We ran BLYP on tetragonal Pt3Cu5 (#99) and found that its average DOS within approximately ±0.2 eV of the Fermi level is 0.510 states/eV per atom.